Calculated properties

Calculations on nitrogen substituted on the oxygen site at the 180° domain wall on (100) in ferroelectric Pca2_1 ZrO₂ (with the tetragonal pattern reversed and the polar layers in register, charge -1, defect at (0.25, 0.75, 0.25) of the non-polar parent's cell, 3-fold O site, one defect per 51 Å² of wall, wall moving with oxygen crossing the cation plane) with LDA on r²SCAN+rVV10 geometries (remark: not checked against measurements) yield an E_b of the pristine domain wall (same wall area) of 0.103 eV. With RPBE on r²SCAN+rVV10 geometries, we obtain for one Ni atom on free-standing pristine monolayer 1H-WSe2, at 4% biaxial tension (remark: not checked against measurements) an E_b for penetration through the sheet, from the landing site of 0.91 eV. Calculations on ruthenium diffusing by the vacancy mechanism in tantalum disilicide (space group #180) (substituting for Ta, as a complex with a vacant Ta site) with RPBE on r²SCAN geometries (remark: the same calculation in r2SCAN missed its lab check; an upper bound) yield an activation energy of diffusion at a fixed vacancy concentration of 5.26 eV. With r²SCAN+rVV10//rev-vdW-DF2, we obtain for the reaction 1/2 [Ta(CH3O)5]2(g) + 8 AlH3(N(CH3)3)(g) → Al3Ta(s) + 5 AlH2(CH3O)(g) + 8 N(CH3)3(g) + 7 H2(g) (remark: this method missed its lab check, putting depositions too far uphill) an electronic contribution to the reaction energy of 4.68 eV, a Gibbs reaction energy at 200 °C, all gases at 1 bar each of -3.64 eV, a Gibbs reaction energy at 300 °C, all gases at 1 bar each of -5.22 eV and a Gibbs reaction energy at 400 °C, all gases at 1 bar each of -6.80 eV. Calculations on a freestanding HfO₂ membrane with (101) faces and 6 cation layers, derived from the tetragonal P42/nmc polymorph (indexed on a 3.6 × 3.6 × 5.2 Å cell, bare, doped with 2 N for O and 1 O vacancy per 45 Å² cell, dopants in the second cation layer) with LDA on r²SCAN+rVV10 geometries (remark: the same calculation in r2SCAN+rVV10 missed its lab check; the doped film is only metastable; the doped film is only metastable with the dopants in the middle) yield a segregation energy E_seg relative to the slab center (negative = favorable) of -0.582 eV per N. Calculations on a shorted capacitor of tetragonal (P4mm) BaTiO3 (001) between LaO-ended LaNiO3(001) electrodes (17 cation planes thick, ending in TiO2, cubic perovskite LaNiO3 strained to fit the film, abrupt single-domain model) with LDA on r²SCAN+rVV10 geometries (remark: not checked against measurements; carriers spilled into the film in r2SCAN+rVV10, so barriers and fields reflect a pinned band edge, not the interface) yield an out-of-plane internal field E_int in the film (positive if parallel to the polarization) of -2.7 MV/cm. With r²SCAN with HSE06 band edges + a polaron self-interaction correction, we obtain for carbon substituting for silicon (C(Si)) in beta-silicon nitride (space group #176) (under the most favourable growth conditions for the dopant, Δμ_C = 0 eV and Δμ_Si = -1.6 eV relative to the elemental phases) (remark: not checked against measurements) a defect formation energy at the valence band maximum (q = +1) of 3.97 eV. With r²SCAN on HSE06 geometries, we obtain for a defect pair of silicon substituting for aluminum and a hydrogen interstitial defect (Si(Al)–Hᵢ) in alpha-alumina (charge +1, spin 1/2, about C1 symmetry, nucleus: O with 4 Al at 1.87 to 1.97 Å and 1 H at 2.01 Å, 2.01 Å from the atom with the most spin) (remark: this charge is never the stable one; in a test radical the isotropic part was over 25% off the all-electron value) an isotropic part of the ¹⁷O hyperfine tensor of -45.1 MHz and an axial component of the ¹⁷O hyperfine tensor, (A∥ − A_iso)/2 of -10.4 MHz. With transition-state theory on r²SCAN-D4//PBE0-D3(BJ), we obtain for the gas-phase reaction SbH2(nPr) → SbH3 + propene (remark: not checked against measurements) a common logarithm of the unimolecular rate coefficient in the high-pressure limit (s⁻¹), 200 °C of -10.7, a common logarithm of the unimolecular rate coefficient in the high-pressure limit (s⁻¹), 300 °C of -6.4 and a common logarithm of the unimolecular rate coefficient in the high-pressure limit (s⁻¹), 400 °C of -3.4. Calculations on the reaction Si-CH3 + H2 → Si-H + CH4 of one molecule with one Si-CH3 bond in organosilicate glass (SiCOH) with one methyl group to three Si (modelled as Si30C10O55H30) (at one 1.83 Å bond picked as typical, with the attacked Si bonded to 3 O and 1 C, and the leaving C to 3 H and 1 Si at angles of 109°, 111° and 113° to the bond, at the transition state) with r²SCAN+rVV10 (remark: the glass is a bond-switching model; other bonds change too) yield an imaginary vibrational frequency with the remaining glass atoms frozen of 1129 cm^-1, a d(Si–C) between the attacked and leaving atoms of 2.09 Å, a separation between the Si under attack and the incoming molecule's attacking H of 1.67 Å, a distance between the molecule's attacking and transferred hydrogen atoms of 1.19 Å and a leaving C–transferred H separation of 1.31 Å. Calculations on As_Ga at the (110) APB in gallium phosphide (space group #216) (boundary with a lateral offset from the ideal structure, 0 charge state, energy at its bulk site set to zero) with PBEsol on rescaled r²SCAN geometries (VASP) (remark: not checked against measurements; the reference site may not be converged) yield an E_site at d = 0.9 Å from the fault center (neighbors: 3 P, 1 Ga) of -0.487 eV and a site energy ΔE for 4-fold P coordination, 2.9 Å from the central plane of the planar defect of -0.243 eV. Calculations on the reaction Ir(EtCp)(cod)(g) + 15 HCOOH(g) → Ir(s) + 30 CO(g) + 51/2 H2(g) (cod: 1,5-cyclooctadiene) with ωB97M(2) with measured sublimation enthalpies (remark: the same calculation in ωB97M-V missed its lab check) yield a reaction enthalpy at 298 K of 24.19 eV. Calculations on a defect pair of copper substituting for zinc and an oxygen vacancy (Cu(Zn)–V(O)) in B4 zinc oxide (ground-state configuration in each charge state) with DFT-HSE06 (remark: not checked against measurements) yield a (2+/+) level relative to the valence band maximum of 1.62 eV, a shift per unit pressure of the (+2/+1) defect level measured from the valence band edge, E_T − E_V of -13 meV/GPa and a pressure dependence of the (+2/+1) level depth below E_C, d(E_C − E_T)/dP of 29 meV/GPa. Calculations on the gas-phase dissociative electron attachment e⁻ + CFI → CI + F⁻ with ωB97M-V//ωB97X-D3(BJ) (remark: not checked against measurements) yield a thermochemical threshold at 0 K of 1.70 eV. With HSE06 ΔSCF on r²SCAN geometries, we obtain for an In atom (neighbours O at 2.09, 2.13, 2.21, 2.22 and 2.40 Å; H at 2.00 Å; nearest metal In at 3.35 Å; 2.0 Å from the defect) at interstitial H (charge -1; as H on metal; nearest metals In at 2.0 Å, In at 2.0 Å, In at 2.6 Å, In at 2.8 Å and In at 3.4 Å) in amorphous In₂O₃ (a-In₂O₃) (remark: not checked against measurements; a learned potential made the glass; usually not the lowest form at this charge; without the cell's charged background, about 0.2 eV higher per unit of positive charge) an In 3d binding energy relative to the average for indium in the defect-free film of -0.30 eV. With DFT-HSE06, we obtain for CaPd2As2 (space group I4/mmm) (r2SCAN structure) a ρ₀λ product along a (constant mean free path approximation) of 17.3 ×10⁻¹⁶ Ω m², a product of bulk resistivity and electron mean free path for current along c, with constant mean free path of 11.0 ×10⁻¹⁶ Ω m² and a resistivity times electron mean free path (same λ for all states, from the directional mean of the conductivity) of 14.5 ×10⁻¹⁶ Ω m².